DFT results

Ni2Co2W3NbGe4 in Pm; DFT-LDA (remark: doubtful: it includes the strain energy of another functional's geometry); energy of mixing from NbW3Ni4Ge4 and NbW3Co4Ge4 in the Pm structure: 9.019 meV/atom
PdPt14W in P4/mmm, neutral tungsten antisite on the platinum site (site 2 of 5), 32-atom cell, from the pure elements; r2SCAN+SOC; formation energy: -0.1 eV
RbBeF3 in P212121, (001) surface, 12.5 Å film; r2SCAN meta-GGA; ionization potential: 7.8 eV
Pd2P in Fm-3m, (311) face, 8.5 Å film; r2SCAN meta-GGA; work function: 4.8 eV
wurtz-stannite CdAg2SiS4, bismuth replacing silicon, 1 in 4; DFT (PBEsol); substitution energy: 2.6 eV
CuAuBa2 in Amm2, (010) face, 11.3 Å film; DFT (PBEsol) (remark: doubtful); density of states within about 0.2 eV of the Fermi level: 0.843 states/eV per atom
InCaSrN in Cmcm, (001) face, 4.9 Å film; r2SCAN+SOC; work function: 2.6 eV
IrNb in P4/mmm, (101) face, 6.9 Å film; MS-B86bl (remark: doubtful: the cells may differ in a second way, such as a distortion that only some of them made, so their differences needn't come from the stated change); density of states within about 0.2 eV of the Fermi level: 0.993 states/eV per atom